Simulation summary

Crystal & Case & Functional & Shortest bond from adsorbate C to surface Ir [Å] & Shortest bond from adsorbate O to surface Ir [Å] & C-H bond length within the adsorbate [Å] & C-O bond length within the adsorbate [Å] & O-H bond length within the adsorbate [Å] \\
\hline
adsorbed CH$_2$OH on Ir(211) with preadsorbed F at 12.8 atoms/nm² & cell cross-section 1.09 nm^2 & rev-vdW-DF2 & 2.09 & 2.15 & 1.09 & 1.39 & 1.02 \\